Calculated properties

[r²SCAN+rVV10] Rb4BaU3O12 (R-3m): ΔH_f = -3.03 eV per atom
[r2SCAN] Sr2CaNbN3 (Cmcm): ΔH_f = -1.09 eV per atom
[r²SCAN+rVV10] tetragonal Ga₂CaTe₄ (P4/nbm, no. 125): ΔH_f = -0.80 eV per atom
[PBE] tetragonal Al₂HfGe (I4/mmm, no. 139): ΔH_f = -0.36 eV per atom